Calculated properties

A Ba substitutional in elemental silicon (Si) (charge state +1, 1 unpaired electron, off-center Ba) was studied in HSE (remark: from a small supercell, whose images affect the defect strongly), where its interatomic distance between Ba and the closest of the silicon atoms neighboring it or its unrelaxed position equals 3.00 Å, its 2nd shortest Ba–Si distance, counting neighbors of Ba and of its unrelaxed position equals 3.01 Å, its Ba–Si distance for the 3rd nearest Si atom among the neighbors of Ba and of its initial site equals 3.10 Å, its d(Ba–Si) for the 4th closest Si atom among the neighbours of Ba and of its initial site equals 3.12 Å and its interatomic distance between Ba and the 5th through 6th closest of the silicon atoms adjacent to it or to its unrelaxed position equals 3.24 Å.